Compound	Space group	System	Functional	Result
C6H18N8O6S2	P-1	-3.6% biaxial strain in the (001) plane	DFT (LDA)	calculated smallest direct gap 2.724 eV
Ge2SeTe	-	two-dimensional crystal, under an in-plane biaxial strain of -0.75%	evGW0@PBEsol	calculated smallest direct gap 0.909 eV
tetragonal CoCuAl2	I4/mmm	-1% strain applied along the [110] axis	DFT-r2SCAN	calculated band gap 0.0 eV
monoclinic MgCd5Se3Te3	Pm	-	DFT-r2SCAN	hole mass (harmonic mean over directions) 0.270 m_e